formula & system & method & remark & result \\
\hline
hydroxylated anatase TiO$_{2}$(001) surface (4.7 terminal OH/nm²) & N atom (bonded to 2 C and Hf, and to Ti of the surface; one of 2 alike) of intact adsorbed Hf(NMe2)4, 0.78 nm⁻² coverage & r2SCAN on r2SCAN+rVV10 geometries & the real surface's full reconstruction is left out; at best metastable, as a reacted form is lower & ground-state partial charge on N from Bader analysis -1.26 e; N Bader charge (core-hole state, incl. hole charge) -1.20 e; adsorbate's uptake of Bader electrons in response to core ionisation (overstates the charge transfer) 0.30 \\
Ge(100)-(2×1) with the dangling bond of every dimer atom saturated by one H & N atom (in F2N; bonded to 2 F, and to Ge of the surface) of reacted NF3 (split into F2N (on Ge) and F (on Ge)), 0.78 nm⁻² coverage & r2SCAN on r2SCAN+rVV10 geometries & other products may be lower; less sure, as electrons probably drifted into a level that the hole pulls down & N Bader charge (core-hole state, incl. hole charge) 0.09 e; adsorbate's uptake of Bader electrons in response to core ionisation (overstates the charge transfer) 0.53 \\
NH$_{2}$- and NH-covered beta-phase Si$_{3}$N$_{4}$(0001) (6.0 and 6.0 per nm², respectively) & surface N atom (bonded to H and Si, and to Si of the adsorbate; accepting an H bond from N, donating an H bond to N; level with the adsorbate-free surface's top heavy atom) beside the adsorbed product of the step N-SiH(NMe2)2* + H → N-SiH(NMe2)* + HNMe2 (earlier: SiH(NMe2)3 binds at N-H and loses NMe2 as HNMe2), 0.67 nm⁻² coverage & r2SCAN on r2SCAN+rVV10 geometries & the product may have lower forms & ground-state partial charge on N from Bader analysis -2.02 e; N Bader charge (core-hole state, incl. hole charge) -1.62 e \\
clean (010) surface of β-Ga$_{2}$O$_{3}$ & N atom (bonded to 2 C and Si, and to Ga of the surface; one of 2 alike) of intact adsorbed SiMe2(NMe2)2, 0.73 nm⁻² coverage & r2SCAN on r2SCAN+rVV10 geometries & the surface is metastable, as it has a lower form; at best metastable, as a reacted form is lower & ground-state partial charge on N from Bader analysis -1.47 e; N Bader charge (core-hole state, incl. hole charge) -1.30 e; adsorbate's uptake of Bader electrons in response to core ionisation (overstates the charge transfer) 0.21; CLS_max − CLS_min for N 1s over like atoms (initial state) 0.06 eV \\